We ran WC on W replacing Re in monoclinic LiBa2ReN4 [P21/m] (with 25% tungsten) and found that its net spin magnetisation per cell is 1 μB and its maximum spin magnetic moment on a single atom is 0.356 μB.
When Mo substituting for Nb in Ba2LaNbO6 [R-3] (1 in 4) is calculated with PBEsol, the net spin magnetisation per cell is 0.999 μB and the maximum spin magnetic moment on a single atom is 0.659 μB.
We ran PBEsol+D3(BJ)-ATM on a neutral vacancy on the Ca sublattice in cubic Ca3SbBr3 [Pm-3m] (calculated in a cell of 28 atoms) (remark: doubtful: the moment doesn't fit the electron count, so bands are partly filled on this k-mesh) and found that its net spin magnetisation per cell is 0.744 μB and its maximum spin magnetic moment on a single atom is 0.165 μB.
When Bi replacing Mo (next to 5 S and 1 Te) in monoclinic W2Mo2S7Te [Pm] (1 of 4 replaced) is calculated with r2SCAN+D3(BJ) (remark: doubtful), the net spin magnetisation per cell is 0.275 μB and the maximum spin magnetic moment on a single atom is 0.107 μB.
When N substituting for O in LaZrSbO6 [P312] (16.7% N) is calculated with r²SCAN, the net spin magnetisation per cell is 1 μB and the maximum spin magnetic moment on a single atom is 0.725 μB.
We ran HSE06 on Ir substituting for Al in CuAl2O4 [Fd-3m] (6.25% Ir) (remark: doubtful) and found that its net spin magnetisation per cell is 4.001 μB and its maximum spin magnetic moment on a single atom is 0.806 μB.
When Mn replacing Ag in trigonal RbKAg2Te2 [P-3m1] (1 of 8 replaced) is calculated with r²SCAN (remark: doubtful: the moment doesn't fit the electron count, so bands are partly filled on this k-mesh), the net spin magnetisation per cell is 4.222 μB and the maximum spin magnetic moment on a single atom is 4.038 μB.
When a neutral Cd vacancy (site 2 of 2) in Cd2HgSe3 [R3] (24-atom cell) is calculated with r²SCAN (remark: doubtful: the moment doesn't fit the electron count, so bands are partly filled on this k-mesh), the net spin magnetisation per cell is 1.269 μB and the maximum spin magnetic moment on a single atom is 0.172 μB.
When Fe replacing Ti in tetragonal dizinc titanate (Zn2TiO4) [P4322] (1 of 4 replaced) is calculated with GAM, the net spin magnetisation per cell is 4 μB and the maximum spin magnetic moment on a single atom is 3.466 μB.
We ran r2SCAN+rVV10 on a neutral Ba vacancy (site 2 of 2) in Ba3Rh2BiO9 [P-3m1] (30-atom cell) (remark: doubtful: the moment doesn't fit the electron count, so bands are partly filled on this k-mesh) and found that its net spin magnetisation per cell is 7.873 μB and its maximum spin magnetic moment on a single atom is 1.028 μB.
We ran PBEsol+U on a neutral Ca interstitial in trigonal CaInVF6 [P312] (calculated in a cell of 27 atoms) and found that its net spin magnetisation per cell is 8 μB and its maximum spin magnetic moment on a single atom is 2.658 μB.
We ran r2SCAN0 on C replacing P (site 2 of 2) in trigonal InGa2PAs2 [P3m1] (1 of 8 replaced) (remark: doubtful) and found that its net spin magnetisation per cell is 0.000 μB and its maximum spin magnetic moment on a single atom is 0.000 μB.
When Sb replacing S (site 1 of 2) in orthorhombic strontium gallium sulfide (SrGa2S4) [Cccm] (1 of 32 replaced) is calculated with PBEsol, the net spin magnetisation per cell is 1 μB and the maximum spin magnetic moment on a single atom is 0.309 μB.
We ran optB88-vdW on a neutral vacancy on the Sn sublattice in rhombohedral SnGe3Si2N8 [R-3m] (calculated in a cell of 56 atoms) and found that its net spin magnetisation per cell is 3.901 μB and its maximum spin magnetic moment on a single atom is 0.423 μB.
We ran LDA on a neutral Al interstitial in monoclinic Al2SnWO8 [Cm] (calculated in a cell of 36 atoms) (remark: doubtful) and found that its net spin magnetisation per cell is 0.000 μB and its maximum spin magnetic moment on a single atom is 0.001 μB.
When Sn replacing vanadium in trigonal BaMgAg2V2O8 [P-3] (1 of 6 replaced) is calculated with r2SCAN+rVV10, the net spin magnetisation per cell is 1 μB and the maximum spin magnetic moment on a single atom is 0.272 μB.
When Mg replacing Bi (site 2 of 2) in triclinic Bi4V2O11 [P-1] (1 of 8 replaced) is calculated with r2SCAN+rVV10, the net spin magnetisation per cell is 1 μB and the maximum spin magnetic moment on a single atom is 0.140 μB.
We ran r2SCAN+rVV10 on a neutral vacancy on the Bi sublattice in tetragonal LiBaBi [P4/nmm] (calculated in a cell of 24 atoms) (remark: doubtful) and found that its net spin magnetisation per cell is 0.181 μB and its maximum spin magnetic moment on a single atom is 0.020 μB.
We ran r2SCAN+rVV10 on Al replacing In in rhombohedral InFeB2O6 [R-3] (1 of 4 replaced) (remark: not the ground state) and found that its net spin magnetisation per cell is 20 μB and its maximum spin magnetic moment on a single atom is 4.142 μB.
When Ti replacing In in hexagonal InGaAlN3 [P63mc] (1 of 8 replaced) is calculated with r2SCAN+rVV10 (remark: doubtful), the net spin magnetisation per cell is 0.125 μB and the maximum spin magnetic moment on a single atom is 0.079 μB.
When a neutral vacancy on the Mg sublattice in tetragonal ordered Mg0.5Zn0.5O [I-42d] (32-atom supercell at +0.75% (001) epitaxial strain) is calculated with WC, the net spin magnetisation per cell is 2 μB and the maximum spin magnetic moment on a single atom is 0.415 μB.
When vanadium replacing Mn in monoclinic Y2ZnMnO6 [C2/m] (1 of 4 replaced) is calculated with r2SCAN+rVV10, the net spin magnetisation per cell is 10 μB and the maximum spin magnetic moment on a single atom is 2.626 μB.
We ran HSE06+D3(BJ) on Nb replacing Ta in hexagonal Ta2WVS8 [P-6m2] (1 of 6 replaced) (remark: doubtful) and found that its net spin magnetisation per cell is 8.355 μB.
When a neutral vacancy on the Sn sublattice (site 1 of 2) in rhombohedral MgFeSn2O6 [R3] (calculated in a cell of 40 atoms) is calculated with HSEsol, the net spin magnetisation per cell is 20 μB and the maximum spin magnetic moment on a single atom is 4.147 μB.
We ran TPSS on Ti replacing In in rhombohedral ordered In0.25Al0.75P [R3m] (1 of 4 replaced) and found that its net spin magnetisation per cell is 1 μB and its maximum spin magnetic moment on a single atom is 0.730 μB.
We ran WC on a neutral Cu interstitial in BaNb2O6 [C2/m] (27-atom cell) (remark: doubtful) and found that its net spin magnetisation per cell is 0.000 μB and its maximum spin magnetic moment on a single atom is 0.000 μB.
We ran PBEsol+D3(BJ) on a neutral vacancy on the Ga sublattice (site 7 of 8) in a sheet of Ga4Te2SeS (calculated in a cell of 32 atoms) (remark: doubtful) and found that its net spin magnetisation per cell is 0.327 μB and its maximum spin magnetic moment on a single atom is 0.055 μB.
We ran r²SCAN on S replacing Cl (2-fold site) in tetragonal K2NaIrCl6 [I4/m] (1 of 18 replaced) and found that its net spin magnetisation per cell is 1 μB and its maximum spin magnetic moment on a single atom is 0.345 μB.
When a neutral Te vacancy (site 1 of 6) in WMo3S2Te6 [Cm] (24-atom cell) is calculated with LDA (remark: doubtful), the net spin magnetisation per cell is 0.027 μB and the maximum spin magnetic moment on a single atom is 0.010 μB.
When Pt replacing Si in beta-dimagnesium silicate (1 of 8 replaced) is calculated with r2SCAN+rVV10, the net spin magnetisation per cell is 2 μB and the maximum spin magnetic moment on a single atom is 0.814 μB.
When Co substituting for Mn in Cs2MnF5 [P4/mmm] (1 in 4) is calculated with PBEsol+U (remark: not the ground state), the net spin magnetisation per cell is 14 μB and the maximum spin magnetic moment on a single atom is 3.408 μB.
We ran HSE06 on Ti replacing Cu in orthorhombic copper germanium selenide (1 of 10 replaced) and found that its net spin magnetisation per cell is 1.632 μB and its maximum spin magnetic moment on a single atom is 1.351 μB.